Simulation summary

compound & symmetry & case & theory & nearest-neighbour distance dNN of Cu (neighbour: P), charge -1 [angstrom] & off-center distance of the Cu dopant, charge state -1 [angstrom] & nearest-neighbour distance dNN of Cu (neighbour: P), charge -2 [angstrom] & off-center distance of the Cu dopant, charge state -2 [angstrom] \\
\hline
ordered In0.25Al0.75P & #215 & Cu-for-In substitution, chemically ordered alloy & DFT (r2SCAN) & 2.32 & 0.01 & 2.31 & 0.01 \\